Calculated properties

With PBEsol on HSE06 geometries, we obtain for the N(O)-N(O) associate in sinoite (N2OSi2) (charge -1, spin 1/2, about Cs symmetry, nucleus: Si with 1 O at 1.62 Å and 3 N at 1.72 Å, 4.17 Å from the atom with the most spin, mean of 2 alike) (remark: this charge is never the stable one; the isotropic part lacks core polarization) an isotropic hyperfine interaction with the ²⁹Si nucleus of -5.37 MHz and a ²⁹Si anisotropic hyperfine parameter b (with A∥ = a + 2b) of -0.67 MHz.